When the surface reaction of adsorbed W(CH₃)₆ with adsorbed H, giving adsorbed W(CH₃)₅ and CH₄, on Si-terminated tetragonal WSi₂(112) carrying 7.2 pre-adsorbed H per nm² (surface cell area 1.24 nm²) is calculated with rev-vdW-DF2, the stretched W-C bond length in the TS geometry (bond breaking) is 2.37 Å, the C–H distance in the transition state, forming bond is 1.57 Å, the absolute value of the transition-state imaginary frequency, frozen slab is 863 cm^-1, the net charge on the adsorbate at the saddle point (Bader partitioning) is -0.28 e and the ZPE difference between transition state and initial state is -0.03 eV.